Simulation summary

1. Ir2InO6(11-20) surface (P-31m), slab thickness = 5.1 Å: HSE06 electron affinity (EA) 5.51 eV
2. SnPtS2Se2 (C2/m): LDA harmonic mean of the directional hole effective masses 0.525 m_e
3. Rb2MgFeH6 (P-3m1): r²SCAN volume 14.9 Å³/atom
4. Mg4PtPdGe2(11-20) surface (P-6m2), slab thickness = 10.9 Å: r²SCAN (remark: doubtful) DOS within ~0.2 eV of E_F 0.193 states/eV per atom